Within WC, full-Heusler TiRh2Mn is found to have a net magnetization of 1.20 μB per atom. Ni3PtFe4 (P4/mmm) was studied in PBEsol, where its net magnetization equals 1.59 μB per atom.